First-principles data

| compound | space group | system | method | remark | result |
|---|---|---|---|---|---|
| bare rutile TiO2(110) | - | reaction HfCl4 → HfCl3* + Cl* (dissociative adsorption), 1.15 nm² cell | RPBE//r2SCAN+rVV10 | r2SCAN+rVV10 missed its lab check on barriers; sensitive to the slab's thickness | transition-state energy relative to the adsorbed state -0.27 eV; saddle-point energy relative to the separated reactants -0.21 eV; reverse activation barrier Ea(rev) 0.01 eV; energetic span of the reaction path (largest rise from any state to a later one) 0.05 eV |
| Ru (0001), bare | - | reaction [C2H3O2]* + AlMe3 → Me* + [C2H3O2]AlMe2* (AlMe3 = trimethylaluminium) at a full inhibitor layer of acetic acid (bound by AcOH → C2H3O2* + ½ H2; 7.6 per nm²), less one molecule per cell,, 1.57 nm² cell | r2SCAN+rVV10 | an unconfirmed saddle | Bader charge of the reacting Ru atom at the transition state 0.08 e; Bader charge of the reacting O atom at the transition state -1.23 e; Bader charge of the reacting Al atom at the transition state 2.35 e; Bader charge of the reacting C atom at the transition state -0.83 e |
| NH3* dissociation to NH2* + H* on (CH3)3CN/Mo(110) with 2.9 (CH3)3CN species/nm² | - | 1.75 nm² cell | harmonic transition-state theory on r2SCAN+rVV10//rev-vdW-DF2 | the same calculation in rev-vdW-DF2 missed its lab check on clean surfaces' barriers; any barrier to entering the layer is left out | log10 of the reactive sticking probability at 300 °C, assuming no blocking by the layer -0.9 |
| c-indium sesquioxide | - | Nb atom occupying an In lattice site, charge +2, on the In site with 6 O at 2.13 to 2.23 Å, atom: O with 1 Nb at 1.96 Å and 3 In at 2.27 to 2.37 Å, 2.0 Å from the defect | PBEsol ΔSCF on r2SCAN geometries | such values missed their lab check | O 1s core-level binding energy shift from the defect-free crystal 1.13 eV |
| vapor-phase ligand metathesis of MoF6 with AlH3 giving MoHF5 and AlH2F | - | - | transition-state theory with Eckart tunneling on PBE0-D3(BJ)//ωB97X-D3(BJ) | not checked against measurements; overstated, as the saddle lies below the reactants | log₁₀[k∞(100 °C)/(cm³ molec⁻¹ s⁻¹)] -12.0; log₁₀[k∞(200 °C)/(cm³ molec⁻¹ s⁻¹)] -12.1; log₁₀[k∞(300 °C)/(cm³ molec⁻¹ s⁻¹)] -12.1; log₁₀[k∞(400 °C)/(cm³ molec⁻¹ s⁻¹)] -12.1 |
| (21-34) twin boundary of MoP with the WC structure | - | - | PBEsol + Landauer transport | the same calculation in r2SCAN missed its lab check on pure metals' clean boundaries | RA product 1.75 fΩ m²; electron reflection coefficient R (mean) 56.1 %; conductance per area from the Landauer formula 0.3204 ×10¹⁵ S/m² |
| amorphous form of InGaZnO4 | - | H atom (neighbours Ga at 1.59 Å (which has 3 O), Ga at 2.07 Å (4 O); nearest O at 2.56 and 2.56 Å) at interstitial H (charge -1; as H on metal; nearest metals Ga at 1.6 Å, Ga at 2.1 Å, Zn at 3.3 Å, In at 3.3 Å and Ga at 3.3 Å) | LAK on r2SCAN geometries | such values missed their lab check, which had only other elements; a learned potential made the glass; usually not the lowest form at this charge | electric quadrupole coupling constant C_Q of the ²H nucleus 0.065 MHz; quadrupole asymmetry parameter η 0.28 |
| CH3N(CH3)CH2C(CH3)(O)O* + O* → CH3N(CH2)CH2C(CH3)(O)O* + OH* step on the (111) surface of Cu | - | - | optB88-vdW//rev-vdW-DF2 | the same calculation in rev-vdW-DF2 missed its lab check | activation energy Ea (reference: reactants adsorbed separately) 1.04 eV |
| amorphous mixed oxide of indium, gallium and zinc in the atomic proportions 2:2:1 | - | Zn atom (bonded to 4 O at 1.93 to 2.05 Å), defect-free, quenched sample 5 | LAK on r2SCAN geometries | such values missed their lab check; a learned potential made the glass | electric quadrupole interaction constant C_Q(⁶⁷Zn) -11.6 MHz |
| aminated monoclinic HfO2(001), with 3.8 bridging NH2 and 3.8 bridging OH per nm² | - | Si atom (in C3H9Si; bonded to 3 C, and to N of the surface) of reacted SiMe3Cl (split into C3H9Si (on N) and Cl (on Hf)), coverage 0.95 per nm² | HSE06 ΔSCF on r2SCAN+rVV10 geometries | not checked against measurements; the surface is metastable, as it has a lower form; other products may be lower | Si 2p3/2 binding energy shift relative to Si bonded to 3 C and one Cl in gas-phase SiMe3Cl -1.40 eV |
| gaseous AlMe2(OH)⁻ | - | doublet, anion of: hydroxodimethylaluminium | ωB97X-D3(BJ) | the ion is at best metastable | Hirshfeld atomic charge of Al 0.07 e; Hirshfeld charge q(CH3) of each methyl ligand -0.34 e; Hirshfeld charge on the OH ligand -0.36 e; Hirshfeld spin on Al 0.75; Hirshfeld spin population on each methyl ligand 0.08; Hirshfeld spin on the coordinated OH group 0.07 |
| α-aluminium oxide | - | vanadium atom occupying an Al lattice site, charge -1, 3 unpaired electrons, no free-carrier scattering, 1e20 defects/cm³, averaged over directions | r2SCAN + T-matrix and Boltzmann transport | this method missed its lab check on dopants that give free carriers; the defect's scattering is probably a little low; leaves out scattering by the defect's spin or reorientation | lattice thermal conductivity reduction at room temperature 12 %; additional thermal resistivity at room temperature 3.5 m K/kW |
| a-Si3N4 with an areal density of 4.3 per nm² for NH2 and 4.3 per nm² for NH | - | reaction [C5H7O2]* + Hf(MeCp)2Me(OMe) → Me* + [C5H7O2]Hf(MeCp)2(OMe) (Hf(MeCp)2Me(OMe) = methoxo(methyl)bis(methylcyclopentadienyl)hafnium) at a full inhibitor layer of acetylacetone (enol) (bound by Hacac + NH2* → C5H7O2* + NH3; 3.4 per nm²), 1.16 nm² cell, gas at 10 Pa | transition-state theory on HSE06-D3(BJ)//r2SCAN+rVV10 | not checked against measurements; from a constrained structure, not a true saddle; its edge-sharing tetrahedra may be unusually reactive; one patch of a glass that a learned potential made; the slab has a lower form; with estimated vibrations | Arrhenius activation energy of the reaction from the adsorbed state at 250 °C 6.11 eV; log10 of the forward rate constant from the adsorbed state (s⁻¹) at 250 °C -49.0; log10 of the reaction probability at 250 °C -60.8 |
| Zn3Au6Sr2 | R-3c | r2SCAN structure | r2SCAN with spin–orbit coupling + Boltzmann transport with a constant relaxation time | the same calculation in r2SCAN missed its lab check on Hall coefficients for a constant mean free path; the mean Hall coefficient's sign depends on the scattering that is assumed | ordinary RH (B ∥ a, B → 0, 295 K) -2.11 ×10⁻¹⁰ m³/C; low-field ordinary Hall coefficient RH at 295 K for B ∥ c 0.900 ×10⁻¹⁰ m³/C; direction-averaged ordinary low-field Hall coefficient RH at 295 K (negative for electrons) -1.11 ×10⁻¹⁰ m³/C |
| methylated amorphous SiO2 with 2.8 Si-CH3/nm² and 1.4 OH/nm² (model of SiOCH) | - | reaction BuCHCH2 → C6H12(CH3)* (in which the surface's Si-C bond parts, with what it took from the surface in brackets; BuCHCH2 = 1-hexene), 1.45 nm² cell | r2SCAN+rVV10 | this method missed its lab check on barriers; one patch of a glass that a learned potential made; the slab may have a lower form | ΔE‡ (from the adsorbed state) 3.64 eV; ETS − E(separated reactants) 2.98 eV |
| Ge (Fd-3m) with B on 1.85% of the Ge sites (8.1×10²⁰ cm⁻³) | - | periodic array of neutral dopants, at the undoped r2SCAN lattice, no spin-orbit coupling, conduction band edge taken at L | DFT-r2SCAN | not checked against measurements | root-mean-square matrix element for hole scattering by dopants, multiplied by the cell volume, at wavevector transfer 0.64 Å⁻¹ and 0.47 eV from the band edge 8 eV Å³ |
| gas-phase reaction InCl2(NC4H8) → InCl2 + NC4H8 | - | NC4H8: pyrrolidino | a collision-limit estimate on r2SCAN-D4//PBE0-D3(BJ) | not checked against measurements | log₁₀ of the upper-bound high-pressure-limit rate coefficient in s⁻¹ at 200 °C -2.2; log₁₀ of the upper-bound high-pressure-limit rate coefficient in s⁻¹ at 300 °C 1.7; log₁₀ of the upper-bound high-pressure-limit rate coefficient in s⁻¹ at 400 °C 4.3 |
| AlN (aluminium nitride) | - | P atom occupying an Al lattice site, charge +1, spin 1/2, about Cs symmetry, nucleus: Al with 4 N at 1.86 to 1.93 Å, 3.15 Å from the atom with the most spin, mean of 2 alike | r2SCAN on HSE06 geometries | this charge is never the stable one | e²qQ/h of ²⁷Al 5.24 MHz; spin density integrated over the atom's Voronoi cell 0.015 electrons |
| Ti(NH2)F4*-to-Ti(HF)(NH)F3* step over the N/Ti-terminated TiN(100) facet | - | - | rev-vdW-DF2 | this method missed its lab check; no saddle, and the path may rise further | ΔE_max of the proposed path vs. adsorbed reactant 1.66 eV |
| MoOBr2(a) → MoBr2(a) + O(a) on the Si-terminated (112) face of the tetragonal polymorph of MoSi2 | - | - | rev-vdW-DF2 | this method puts whole depositions too far uphill | reaction energy with each species adsorbed separately -0.62 eV |
| wurtzite-type AlN with calcium substituted on 8.33% and tantalum on 4.17% of the cation sites | - | stress-free, one quasi-random Al42Ca4Ta2N48 cell | DFT-PBEsol | not checked against measurements | a-axis length 3.185 Å; lattice constant c 5.037 Å |
| the intermediate in the aqueous cleavage of the Si-Cl bond of SiCl3-Cl by OH⁻ | - | 3 further explicit waters, etchant at 1 mol/L, associative path; at this point: adduct | B3LYP-D4/C-PCM | - | Si–Cl distance to the leaving group 2.261 Å; silicon–oxygen distance in the new bond 1.641 Å; angle of the new bond relative to the bond to the leaving group 89 degrees |
| dissociation of adsorbed W(OH)Cl4 into adsorbed WOCl4 and H on W(110) | - | - | harmonic transition-state theory on RPBE//rev-vdW-DF2 | - | log10 of the forward rate coefficient in s⁻¹ at 200 °C 7.3; log10 of the forward rate coefficient in s⁻¹ at 300 °C 8.3; log10 of the forward rate coefficient in s⁻¹ at 400 °C 9.1; log10(k_rev/s⁻¹) at 300 °C, per site at unit coverages 1.1 |
| Si (elemental silicon) | Fd-3m | lattice Si atom given an initial recoil energy, bonded to 4 Si, 144-atom cell at 0 K, kicked along [-1 -0.32 -0.49], 54° from pointing at a bonded neighbour, on a line that passes 0.6 Å from the Si atom 4.5 Å ahead, one trajectory after a recoil of 15.7 eV | r2SCAN molecular dynamics | - | distance between the recoiling atom and its original site 38.01 fs into the recoil 2.95 Å; distance between the recoiling atom and its original site 56.5 fs into the recoil 3.34 Å; distance between the recoiling atom and its original site 83.99 fs into the recoil 3.78 Å |
| free-standing defect-free H-phase MoS2 monolayer with one Na adatom, at 4% biaxial tensile strain | - | - | rev-vdW-DF2 on r2SCAN+rVV10 geometries | not checked against measurements | cross-layer diffusion barrier starting at the landing site 5.58 eV |
| aqueous Ge-Si scission with NH2O⁻ as the etching species (Ge(SiH3)(OH)2-SiH3 cluster for SiGe) | - | 3 further explicit waters, etchant at 1 mol/L, associative path | ωB97M-V/SMD//B3LYP-D4 | this method missed its lab check | ΔG of the reactant complex vs. separated reactants (25 °C) -3.6 kJ/mol; ΔG‡(TS1) vs. separated reactants (Ge–O formation + H transfer, 25 °C) 16.5 kJ/mol; ΔG for forming the first intermediate, an adduct, from the separate reactants at 25 °C 1.6 kJ/mol; G(TS2) − G(separated reactants) for the Ge–Si bond-breaking step at 25 °C 72.0 kJ/mol; free energy of intermediate 2, with the bond cleaved and a new group on the centre, relative to the isolated reactants at 25 °C 62.6 kJ/mol; G(TS3, H transfer) − G(isolated reactants) at 25 °C 69.4 kJ/mol |
| hydrogenated silicon-rich silicon nitride (SRN, a-SiN:H, H atomic fraction 13%) represented by Si52N56H16 | - | reaction Si-N + H2O → Si-OH + H-N of one molecule with one Si-N bond, at one 1.75 Å bond picked as typical, with the attacked Si bonded to 1 H and 3 N, and the leaving N to 3 Si at angles of 108° and 125° to the bond | r2SCAN on r2SCAN+rVV10 geometries | not checked against measurements; the glass is a bond-switching model; other bonds change too | pre-reaction complex (PRC) formation energy from the free gas molecule and the empty glass host -0.39 eV |
| Zn in place of one Ru atom 4.3 Å below the Al-terminated RuAl(100) surface | - | - | rev-vdW-DF2 | this method missed its lab check on pure metals | substitution energy of Zn for Ru relative to bulk Zn and bulk Ru 0.39 eV |
| wurtzite AlN with 16.7% B on the cation sublattice, the B atoms occupying only every other basal plane | - | stress-free, Al40B8N48 cell | r2SCAN+rVV10 | not checked against measurements | a-axis length 3.042 Å; lattice constant c 4.830 Å |
| Al substituting for Ni at the Σ3 (112)[1-10] symmetric tilt grain boundary in CsCl-type NiAl | - | 2.49 solute atoms per nm² | DFT-r2SCAN | - | smallest distance between an aluminum atom and any nickel atom 2.37 Å; minimum Al-Al distance 2.56 Å; extra boundary-normal displacement of the grains compared with the clean boundary (positive = expansion) 0.09 Å |
| polar orthorhombic (Pca21) ZrO2 with In on 6.25% of the cation sites and compensating vacancies on 1.56% of the O sites | - | (001) film at 0% biaxial strain, one quasi-random Zr30In2O63 cell, single domain, axis 1 the long one and 3 along the polarization as counted from fluorite | DFT-r2SCAN | not checked against measurements | C44 80 GPa; C55 74 GPa; C66 107 GPa |
| Si surface vacancy on CrB-structured YSi(001) with mixed Si–Y termination | - | ideal cut | RPBE | not checked against measurements; this ideal face wouldn't be stable in equilibrium | effective formation energy (stoichiometric bulk reference, 300 °C) 0.93 eV |